{"formula": "CaTe3O8", "sg": "C2/c", "case": "gap: HSE06, wavelength: 589, thickness: 500", "xc": "r2SCAN with independent particles and HSE06's gap, where absorption reaches 1 per μm", "remark": "by direct transitions alone, 0.15 eV above the indirect gap", "photon energy at α = 1 × 10⁴ cm⁻¹ [eV]": 3.85}
{"formula": "scheelite-type ZrGeO4", "xc": "r2SCAN with independent particles and HSE06's gap, where absorption reaches 1 per μm", "remark": "by direct transitions alone, 0.25 eV above the indirect gap", "photon energy at α = 1 × 10⁴ cm⁻¹ [eV]": 6.03}
{"formula": "trigonal ordered Mg0.2Zn0.8Te", "sg": "P3m1, trigonal", "case": "gap: HSE06, wavelength: 589, thickness: 500", "xc": "r2SCAN with independent particles and HSE06's gap, where absorption reaches 1 per μm", "photon energy at α = 1 × 10⁴ cm⁻¹ [eV]": 2.28}
{"formula": "rhombohedral Dy6NpO12", "sg": "R-3, rhombohedral", "xc": "an independent-particle absorption spectrum (r2SCAN, shifted to HSE06's gap)", "remark": "0.45 eV above the gap", "photon energy at α = 1 × 10⁴ cm⁻¹ [eV]": 4.25}